First-principles data

Q: What does PBEsol on HSE06 geometries give for Mo on In's site next to interstitial O in bixbyite In2O3 (Ia-3) (charge 0, spin 1/2, on the In site with 6 O at a mean 2.19 Å, about C1 symmetry, nucleus: In with 7 O at 2.14 to 2.30 Å, 3.52 Å from the atom with the most spin)?
A: The quadrupole coupling eQVzz/h of ¹¹⁵In is 123 MHz and the net spin on the atom (in its Voronoi cell) is 0.008 electrons.

Task: estimate the hybrid DFT (HSE06) result for W on the Ga site in monoclinic InGaZnO4 (P2/m, no. 10) (Ga and Zn ordered in rows, charge +1, spin 1, about Cs symmetry, nucleus: In with 6 O at 2.15 to 2.26 Å, 3.7 Å from the atom with the most spin).
Answer: quadrupole coupling eQVzz/h of ¹¹⁵In 203 MHz, field-gradient asymmetry η 0.48, net spin on the atom (in its Voronoi cell) 0.003 electrons, net s spin on the atom (in its PAW sphere) 0.003 electrons, net p spin on the atom (in its PAW sphere) 0.002 electrons and net d spin on the atom (in its PAW sphere) 0.001 electrons